Sc3PdCu2Al3 (space group P-62m, no. 189) / r2SCAN / electron occupation of the 3d subshell per scandium atom 1.9 / centroid of the occupied Sc 3d PDOS (EF = 0) -1.82 eV / electron occupation of the 4d subshell per palladium atom 9.3 / centroid of the occupied Pd 4d PDOS (EF = 0) -4.10 eV / electron occupation of the 3d subshell per copper atom 9.7 / centroid of the occupied Cu 3d PDOS (EF = 0) -3.49 eV
MnAu2F8 (space group P2_1/c, no. 14) / r²SCAN+U / absolute value of the spin moment μS at the Mn site (SOC included) 4.18 μ_B
Na2CuMnF8 (space group C2/m, no. 12) / r²SCAN+U / elastic constant C44 43.1 GPa / elastic constant C55 3.4 GPa / elastic constant C66 4.5 GPa / elastic constant C15 2.7 GPa / elastic constant C25 0.5 GPa / elastic constant C35 4.5 GPa
Y4IrSe2 (space group Cmcm, no. 63) / r²SCAN+rVV10 / free-carrier plasma frequency 2.21 eV / RMS Fermi velocity 3.03 ×10⁵ m/s / ρλ 32.2 ×10⁻¹⁶ Ω m² / minimum plasma frequency 1.58 eV / maximum plasma frequency 3.10 eV / product of bulk resistivity and mean free path (ρ0λ) along the optimal axis 17.8 ×10⁻¹⁶ Ω m²
TaVGe4 (space group C2/m) / r2SCAN / bulk modulus B 153 GPa
Ta3NbMo2 (space group P4/mmm, no. 123) / r2SCAN / first-neighbor distance r(Ta–Mo) 2.76 Å / first-neighbor distance r(Ta–Nb) 2.87 Å
Zr6O11 (space group Pmm2, no. 25) / HSE06 / calculated electronic band gap 1.16 eV
Na2MoBr6 (space group R-3) / r²SCAN+U+rVV10 / DOS effective mass md* of the conduction band 0.90 mₑ / 300 K effective density of conduction-band states NC 2.1e+19 per cm³ / energy of the next same-spin conduction band above the lowest conduction band 2.57 eV / absolute energy difference between the majority- and minority-spin conduction band edges 1.57 eV / mh 2.4 mₑ / valence-band density-of-states effective mass 4.6 mₑ
Y(OH)Se (space group P2_1/m, no. 11) / r2SCAN / average electron effective mass 1.10 mₑ
Ba8Pt4Sc3O18 (space group Pm-3m, no. 221) / r2SCAN / first-neighbor distance r(Pt–O) 2.00 Å / first-neighbor distance r(Sc–O) 2.09 Å / first-neighbor distance r(Ba–O) 2.77 Å
Co4Ir (space group Imma, no. 74) / r2SCAN / electron occupation of the 3d subshell per cobalt atom 7.7 / centroid of the occupied Co 3d PDOS (EF = 0) -2.85 eV / electron occupation of the 5d subshell per iridium atom 8.1 / centroid of the occupied Ir 5d PDOS (EF = 0) -3.32 eV
AgC3O5N5 (space group P2_1/c, no. 14) / r2SCAN / average electron effective mass 9.20 mₑ